Computed values

crystal	symmetry	theory	remark	result
Li2Ba2AsBi	Ama2	r2SCAN	doubtful: the cell isn't fully relaxed	calculated bandgap 1.03 eV
VCr7	P4/mmm	r2SCAN	-	theoretical density 7.481 g cm⁻³; nearest-neighbor distance averaged over all atoms 2.460 Å; cell length a 4.022 Å; c-axis length 5.693 Å; average nearest-neighbor distance at the 8-coordinate Cr site 2.463 Å
C6Cl2Sb2S4	P21/c	r2SCAN+D3(BJ)	-	V/N 22.5 Å^3/atom
Sn2Ge5Te7	R-3m	sX-LDA	-	calculated lowest direct band-gap energy E_dir 0.310 eV